First-principles data

Calculations on the band of the bend of GeH bonded to three Si (2 modes per cell) at the reacting site after the step PH3(g) → PH2* + H* (at the two atoms of one dimer (bare Si and bare Ge)) on bare Si(001)-2×1 (computational cell 2.4 nm² in area) with rev-vdW-DF2 (remark: not checked against measurements; the product may have lower forms) yield an integrated IR absorption intensity per cell, polarised along the surface normal of 0.2 km/mol. With rev-vdW-DF2, we obtain for the band of the bend of OH bonded to Si (mixed with the Si-O stretch of OH bonded to Si; motion of the slab's own bonds; the lower in wavenumber of 2 such; one mode per cell) at the reacting site before the step O-H* + SiPh(OMe)3 → O-SiPh(OMe)2* + MeOH on amorphous SiO2 with 4.1 OH per nm² (1.5 nm² cell) (remark: not checked against measurements; one small patch, and a learned potential made the glass; less sure, as it couples to atoms that were held) an integrated IR absorption intensity per cell, polarised along the surface normal of 20 km/mol. Calculations on the band of the bend of NH bonded to two Si (the lower in wavenumber of 2 such; one mode per cell) at the reacting site after the step N-H* + MoF6 → N-MoF5* + HF on β-Si3N4(0001) with NH2 and NH coverages of 6.0 and 6.0 nm⁻² (computational cell 1.5 nm² in area) with r2SCAN+rVV10 (remark: not checked against measurements; the product may have lower forms) yield an integrated IR absorption intensity per cell, polarised along the surface normal of 0.0 km/mol. With rev-vdW-DF2, we obtain for the band of the O-H stretch of hydrogen-bonded OH bonded to two Al (one mode per cell) at the reacting site before the step O-H* + SiMe3(NMe2) → O-SiMe3* + HNMe2 on hydroxylated α-Al2O3(0001) surface with 15.3 bridging OH groups per nm² (computational cell 1.4 nm² in area) (remark: not checked against measurements) an integrated IR absorption intensity per cell, polarised along the surface normal of 0.2 km/mol.